DFT results

crystal & case & functional & remark & ¹⁷O quadrupole coupling C_Q (eQV_zz/h) [MHz] \\
\hline
amorphous InGaZnO4 & O atom (bonded to 2 In and 1 Zn; 2.82 Å from the defect) at interstitial H (charge -1; as H on metal; nearest metals Zn at 1.8 Å, In at 2.0 Å, Ga at 2.8 Å, Ga at 3.1 Å and In at 3.2 Å) & LAK on r2SCAN geometries & such values missed their lab check; a learned potential made the glass; usually not the lowest form at this charge & -2.88 \\